DFT results

orthorhombic Ti₆Ru₅Ir (0 0 1) [No. 71], 6.5 Å thick layer; DFT-r2SCAN; surface energy σ: 2.77 J/m^2
monoclinic Sc₆As₂S (1 1 0) [No. 12], 10.6 Å thick layer; DFT-PBEsol; work function: 3.41 eV
orthorhombic SrCaAuAl [No. 38]; r²SCAN+D3(BJ)+SOC (remark: doubtful: it includes the strain energy of another functional's geometry); ΔHf: -0.51 eV atom⁻¹
6R-tantalum(IV) sulfide, Ca_Ta center (site 2 of 2), 1 of 8 replaced; r²SCAN+rVV10; unit cell dimension a: 3.417 Å; length of lattice vector c: 35.67 Å; ⟨dNN⟩ (dopant site, 6-fold coordination): 2.652 Å; relative change in volume per atom: 3.568 %
Cs2TlVSe4 [I-42m], (100) surface, 12.7 Å film; HISS; VBM depth below vacuum: 5.97 eV
monoclinic Sc₂AlSi₂ [No. 12]; optB86b-vdW; density of states within about 0.4 eV of the Fermi energy: 0.476 states/eV per atom
cubic Ti₆Rh₇Al₁₆ [No. 225], Hf_Ti center, 1 of 6 replaced; DFT-PBEsol; density of states within about 0.4 eV of the Fermi energy: 0.550 states/eV per atom
tetragonal Zr₅MnSb₂ (1 0 1) [No. 140], 12.2 Å thick layer; DFT (LDA) (remark: doubtful); work function: 3.32 eV
hexagonal Os₂B₃ (101̄0) [No. 194], 10.1 Å thick layer; r²SCAN+SOC; density of states within about 0.2 eV of the Fermi energy: 0.251 states/eV per atom
Ga3Al5As3Sb5 [Cm], Ge substituting for As (site 1 of 3), 1 in 9; DFT-HSE06; calculated largest gap near EF: 0.772 eV; calculated energy gap between occupied and unoccupied states: 0.000 eV
InSn [P-6m2], (11-20) surface, 9.7 Å film; DFT-r2SCAN (remark: doubtful: it includes the strain energy of another functional's geometry); surface energy σ: 0.38 J/m^2
tetragonal ScU₃Cu₈Si₈ [No. 107]; DFT-r2SCAN (remark: doubtful: it includes the strain energy of another functional's geometry); ΔHf: -0.37 eV atom⁻¹
KNa2Cu3P2 [R-3m], Sr substituting for Na, 1 in 8; DFT-PBEsol; substitutional energy: -0.64 eV
orthorhombic MgCd₃Te₄ [No. 25]; DFT-HSE06; calculated largest gap near EF: 1.915 eV; calculated energy gap between occupied and unoccupied states: 1.915 eV
tetragonal Hf₄FePt (1 0 1) [No. 124], 4.2 Å thick layer; r²SCAN+rVV10; density of states within about 0.2 eV of the Fermi energy: 1.097 states/eV per atom
hexagonal InGaS₂ [No. 186]; vdW-DF-cx; me*: 0.17 m₀
tetragonal Fe₃PtNi₃ [No. 107]; DFT-PBEsol (remark: doubtful: it relaxed to a cell whose proportions differ from the given one's by over 8%); net magnetic moment μ: 1.43 μ_B/atom
monoclinic HfSn₃O₈ [No. 3]; DFT-HSE06; ΔHf: -2.21 eV atom⁻¹
orthorhombic Rb₂PdBr₂ClI [No. 38]; PET-MAD-S 1.6+D3(BJ) (machine-learned potential); transverse wave speed cT in a polycrystalline solid: 1.479 km/s; Debye temperature (elastic): 147.2 K
tetragonal Zr₂Pd₉Cu [No. 123], Y_Zr center, 1 of 4 replaced; vdW-DF2; density of states within about 0.4 eV of the Fermi energy: 0.669 states/eV per atom
Mn₃Ga, (101̄0) surface slab, t ≈ 9 Å, outermost Ga atoms replaced with Al; DFT-HSE06 (remark: doubtful: the result may owe much to the strain of another method's geometry); density of states within about 0.2 eV of the Fermi energy: 0.426 states/eV per atom; spin polarization around the Fermi energy: -43.21 %
AlB2-type YB2 [P6/mmm], Cd substituting for Y, 1 in 8; DFT-r2SCAN; density of states within about 0.4 eV of the Fermi energy: 0.251 states/eV per atom
Bi2Te3-type In2Te3 [R-3m], Se substituting for Te (6-fold site), 1 in 21; r²SCAN+D3(BJ); substitutional energy: -0.28 eV
orthorhombic Co₃Pt₅ [No. 65], neutral V_Co center (next to 2 Co and 10 Pt), supercell of 32 atoms; DFT-r2SCAN (remark: doubtful); density of states within about 0.4 eV of the Fermi energy: 0.806 states/eV per atom; spin polarization around the Fermi energy: -38.47 %; total magnetic moment per cell: 31.03 μB
hexagonal Mg₂Cu₃Ga [No. 194], Sn_Ga center, 1 of 6 replaced; DFT-PBEsol; substitutional energy: 0.45 eV
rhombohedral Pt₃Cu₄ [No. 146], neutral V_Cu center (site 1 of 2), supercell of 28 atoms; HSEsol; density of states within about 0.4 eV of the Fermi energy: 0.473 states/eV per atom
rhombohedral In₂CoNiSb₂ (112̄0) [No. 160], 8.7 Å thick layer; MGGAC; work function: 4.66 eV
Pt6Ni5Al [C2/m], (100) surface, 6.5 Å film; DFT-PBEsol; work function: 5.33 eV
tetragonal Co₂PtNi [No. 123], neutral V_Co center, 32-atom supercell, referenced to the pure elements; DFT-PBEsol; E_form: 1.57 eV
tetragonal CrCoAl₅ [No. 123], neutral V_Co center, supercell of 28 atoms; DFT-r2SCAN; density of states within about 0.4 eV of the Fermi energy: 0.352 states/eV per atom; spin polarization around the Fermi energy: 0.79 %; total magnetic moment per cell: 13.23 μB; largest atomic spin magnetic moment: 3.238 μB
LaIr4Se8 [R-3m], Br substituting for Se (site 1 of 2), 1 in 16; vdW-DF2; density of states within about 0.4 eV of the Fermi energy: 0.299 states/eV per atom
tetragonal AgGa₆Sn [No. 123], neutral V_Ga center (next to 2 Ag, 8 Ga and 2 Sn), 32-atom supercell, referenced to the pure elements; DFT-PBEsol (remark: doubtful); E_form: 0.30 eV